First-principles data

Calculations on cubic ScTiMn₄ (space group F4̄3m) with LDA+SOC yield a magnetic moment per atom of 0.22 μB/atom.

Calculations on GaGe2P (space group I-42d) with r²SCAN+SOC (remark: doubtful: it includes the strain energy of another functional's geometry) yield a formation energy of -0.07 eV atom⁻¹.

Calculations on CaLaAgCu (space group F-43m) with GGA-PBEsol (remark: without LO-TO splitting) yield an ω_max(Γ) of 173 1/cm.

With r²SCAN, we obtain for ZnPtSb (space group F-43m) a formation energy of -0.46 eV atom⁻¹.

With r²SCAN, we obtain for trigonal BaZnO₂ (space group P3₁21) (remark: without LO-TO splitting) an ω_max(Γ) of 628 1/cm.

With r²SCAN+SOC, we obtain for monoclinic Ti₂MoGe₂ (space group C2/m) a density of states within about 0.2 eV of the Fermi energy of 0.620 states/eV per atom.

With GGA-PBEsol, we obtain for rhombohedral Mg₃MnSe₂Te₂ (space group R3m) (remark: not the ground state) a magnetic moment per atom of 0.62 μB/atom.

With r²SCAN, we obtain for orthorhombic NaInH₄ (space group Cmcm) (remark: without LO-TO splitting) an ω_max(Γ) of 1730 1/cm.